DFT results

When a Ga atom (neighbours O at 1.84, 1.84 and 1.84 Å; H at 1.62 Å; nearest metal In at 2.98 Å; 1.59 Å from the defect) at an O vacancy holding one H (charge +1; as H on metal; the missing O was bonded to 1 In and 2 Ga; nearest metals Ga at 1.6 Å, In at 2.3 Å, Ga at 2.7 Å, Ga at 2.9 Å and Ga at 3.2 Å) in amorphous indium gallium oxide with an atomic In:Ga ratio of 1:5 is calculated with r2SCAN ΔSCF (remark: not checked against measurements; a learned potential made the glass; includes a lasting rearrangement of the glass; without the cell's charged background, about 0.2 eV higher per unit of positive charge), the core-level Ga 2p binding-energy shift (relative to its element's mean in the defect-free film) is 0.34 eV. We ran PBEsol on r2SCAN geometries on an added Zr atom in a-Si$_{3}$N$_{4}$ (mean over cells' lowest sites) (remark: not checked against measurements; a learned potential made the glass; the guest binds to a flaw of the glass in some cells; this method may prefer other sites) and found that its transition level above valence band (+4/+2) is 0.33 eV. When the reaction Si2H6(g) → SiH3* + SiH3* (dissociative adsorption; SiH3 goes to the Ga atom and SiH3 to the As atom) at two bonded surface atoms (bare Ga and bare As) on bare GaAs(111)A(2×2) slab (1.66 nm² cell) is calculated with RPBE//r2SCAN+rVV10 (remark: not checked against measurements), the adsorption energy before reaction (negative if bound) is 0.27 eV and the reaction energy (from the separated reactants to the product) is 0.57 eV. We ran DD-r2SCAN on the phosphorus–beryllium complex (P$_\text{C}$–Be$_\text{Si}$) in 4H-SiC (in its lowest form at each charge) (remark: not checked against measurements) and found that its lowest principal value of the elastic dipole (positive if it expands the crystal) (charge 0) is 5.2 eV, its middle principal value of the elastic dipole (positive if it expands the crystal) (charge 0) is 14.7 eV and its highest principal value of the elastic dipole (positive if it expands the crystal) (charge 0) is 15.3 eV. We ran HISS on N on O's site in amorphous Ga-Zn oxide (Ga:Zn = 1:1) (at an O site originally bonded to Ga at 1.85 Å, Ga at 1.89 Å, Zn at 1.97 Å, Fermi level at the conduction band minimum, against ½N2 and ½O2) (remark: a learned potential made the glass; not checked against measurements, and a related check on crystals missed; a single hole may be bound too weakly; one site in one model) and found that its formation energy (charge 0) is 4.76 eV. We ran DD-r2SCAN on a silicon interstitial in Si-I (net spin 0 μB at charge +2 and 1 μB at charge +1) (remark: one charge is never the lowest (negative U); such values missed their lab check) and found that its vertical photoionization energy (electron release from charge +1) is 0.93 eV and its vertical emission energy if radiative (hole capture at charge +1) is 0.22 eV. We ran DFT-r2SCAN on an In atom (bonded to 6 O; to 5 O without the defect; 2.52 Å from the defect) at interstitial H (charge -1; as a hydroxyl; nearest metals In at 2.5 Å, In at 2.5 Å, Ga at 2.5 Å, Ga at 2.6 Å and In at 2.6 Å) in amorphous indium gallium oxide with an atomic In:Ga ratio of 1:2 (remark: not checked against measurements; a learned potential made the glass; metals trap two of the electrons, and in HSE06 such forms are almost never as stable as charge +1; without the cell's charged background, about 0.2 eV higher per unit of positive charge; with the core hole its sign may differ) and found that its initial-state In 1s binding-energy shift (relative to its element's mean in the defect-free film) is -0.10 eV and its initial-state In 1s binding-energy shift (relative to the same atom without the defect) is -0.52 eV. When an O atom (bonded to 1 In, 1 Ga and 2 Zn; 3.82 Å from the defect) at interstitial H (charge +1; as a hydroxyl; nearest metals Ga at 2.4 Å, Zn at 2.5 Å, Ga at 3.2 Å, Ga at 3.3 Å and In at 3.4 Å) in InGaZnO$_{4}$ quenched into the amorphous state at 270 K ps⁻¹ is calculated with LAK on r2SCAN geometries (remark: such values missed their lab check; a learned potential made the glass), the quadrupole coupling C_Q of ¹⁷O is 2.27 MHz.